DFT results

4H-CSi (P63mc), titanium replacing silicon adjacent to phosphorus replacing carbon, 4H polytype, charge 0, spin 1/2, on the quasi-cubic site of C and the quasi-cubic site of Si, about Cs symmetry, nucleus: Si with 4 C at 1.84 to 1.94 Å, 2.69 Å from the atom with the most spin, mean of 2 alike by HSE06 (remark: not fully relaxed; the isotropic part lacks core polarization) => ²⁹Si HFC A_xx (principal value of smallest magnitude) -16.8 MHz, ²⁹Si principal hyperfine coupling constant (intermediate in magnitude) -17.9 MHz, ²⁹Si principal hyperfine coupling constant of largest magnitude -20.0 MHz